First-principles data

Calculations on interstitial Ta at the 30° Shockley partial in Si (Fd-3m) (Burgers vector 1/6⟨112⟩, line along ⟨110⟩, glide plane (111), core structure: glide set, with its core atoms paired along the line, one defect per 15.4 Å of line) with r2SCAN (remark: this method missed its lab check) yield an Eb to the dislocation (Eb > 0 attractive), EF at midgap, q_core = +1, q_bulk = 0 of 0.22 eV, a dislocation binding energy of the defect with charge +1, positive if attractive of 0.34 eV, a dislocation binding energy of the defect with charge 0, positive if attractive of 0.24 eV and a dislocation binding energy of the defect with charge -1, positive if attractive of 0.16 eV.